We ran HSE06 on a chromium substitutional on boron (Cr_B) in zinc-blende boron phosphide (neutral, 3 unpaired electrons) (remark: rough, as its electronic state depends on the k-points; rough, as an atom is too loosely held to be harmonic) and found that its stretching force constant between Cr and P (the 4 nearest P) is 14.7 eV/Å².